Within r2SCAN meta-GGA, ScRhCu₂ (space group I4/mmm, no. 139) is found to have a heat of formation of -0.48 eV per atom.

Within DFT-LDA, TiSi₄C₅ (space group I4̄, no. 82) (remark: doubtful: it includes the strain energy of another functional's geometry) is found to have a heat of formation of -0.13 eV per atom.

Within PBEsol+D3(BJ), SrAlAgSn₂ (space group I4̄m2, no. 119) is found to have a heat of formation of -0.35 eV per atom.

LaSeCl (space group Pnma) was studied in SevenNet-l3i5 (machine-learned potential), where its heat of formation equals -2.23 eV per atom.

Sr₂CoIrIn₄ (space group Amm2, no. 38) was studied in DFT-LDA (remark: doubtful: it includes the strain energy of another functional's geometry), where its heat of formation equals -0.33 eV per atom.

CoNi2Cd3 (space group P4/mmm) was studied in r2SCAN meta-GGA, where its heat of formation equals 0.24 eV per atom.

Ta2HfW3 (space group Cmmm) was studied in r2SCAN meta-GGA, where its heat of formation equals 0.05 eV per atom.

Within MACE-MPA-0 (machine-learned potential), Ti₃Sn (space group Pm3̄n, no. 223) is found to have a heat of formation of -0.31 eV per atom.

Within rVV10, N₄S₅ (space group P2₁, no. 4) is found to have a heat of formation of 0.57 eV per atom.

HfSn₃S₈ (space group P2, no. 3) was studied in r2SCAN meta-GGA, where its heat of formation equals -0.68 eV per atom.

ordered BeZnTe₀.₅S₁.₅ (space group Pm, no. 6) was studied in SevenNet-l3i5+D3(BJ) (machine-learned potential), where its heat of formation equals -0.78 eV per atom.

Within LAK, MgLu₂N (space group P6₃/mmc, no. 194) (remark: doubtful: it includes the strain energy of another functional's geometry) is found to have a heat of formation of -0.87 eV per atom.

BaLaTeS (space group C2/m, no. 12) was studied in DFT (PBEsol), where its heat of formation equals -1.88 eV per atom.

ZrNbVN₃ (space group P3̄m1, no. 164) was studied in HSE06 hybrid DFT (remark: doubtful: it includes the strain energy of another functional's geometry), where its heat of formation equals -1.28 eV per atom.

Within DFT (PBEsol), KTl₃F₄ (space group Pm, no. 6) is found to have a heat of formation of -1.91 eV per atom.

Within HSE06 hybrid DFT, ordered TiS₀.₅SeTe₀.₅ (space group P3m1, no. 156) (remark: doubtful: it includes the strain energy of another functional's geometry) is found to have a heat of formation of -1.21 eV per atom.

Within r2SCAN meta-GGA, MoPt₂Au (space group P4/mmm, no. 123) is found to have a heat of formation of -0.24 eV per atom.

Ta₂NbWS₆ (space group R3, no. 146) was studied in HSE06 hybrid DFT, where its heat of formation equals -0.87 eV per atom.

Within PET-OMat-S (machine-learned potential), ScTiZn4Al2 (space group P4/mmm) is found to have a heat of formation of -0.17 eV per atom.

Within HSE06 hybrid DFT, Li₂CaTiO₄ (space group I4̄2m, no. 121) is found to have a heat of formation of -2.84 eV per atom.

TaPt₂ (space group Cmcm, no. 63) was studied in HSE06 hybrid DFT, where its heat of formation equals -0.94 eV per atom.

MoRuNi2 (space group Pmm2) was studied in HSE06 hybrid DFT (remark: doubtful: it includes the strain energy of another functional's geometry), where its heat of formation equals 0.13 eV per atom.

Hf₃MoIr₂ (space group Cmmm, no. 65) was studied in HSE06 hybrid DFT, where its heat of formation equals -0.84 eV per atom.

Within r2SCAN+D3(BJ)-ATM, CsSnBr₃ (space group R3̄c, no. 167) is found to have a heat of formation of -1.53 eV per atom.